Computed values

r²SCAN run on Ba₂CaGe₂N₂ (011) (space group P2₁/m, #11) finished: surface energy γ = 0.70 J/m^2
r²SCAN run on YZr₂Sn (210) (space group Fm3̄m, #225) finished: surface energy γ = 0.95 J/m^2
r²SCAN run on Cu3TiTe4 (space group P-43m), (100) surface finished: surface energy γ = 0.41 J/m^2
r²SCAN run on fcc Ca (space group Fm-3m), (111) surface finished: surface energy γ = 0.50 J/m^2
r²SCAN run on B1 CdO (100) finished: surface energy γ = 0.77 J/m^2; vs expt.: CdO (Fm-3m): mean surface energy = 0.5 J/m² (rough surface enthalpy from heat of dissolution of powder, heat of solution calorimetry)
r²SCAN run on ZnBe₂Te₃ (010) (space group Cc, #9) finished: surface energy γ = 0.38 J/m^2
r²SCAN run on ThMnCo4 (space group P-6m2), (21-30) surface finished: surface energy γ = 1.94 J/m^2
r²SCAN run on BaRh₃Ga₂ (213̄1) (space group P6/mmm, #191) finished: surface energy γ = 1.42 J/m^2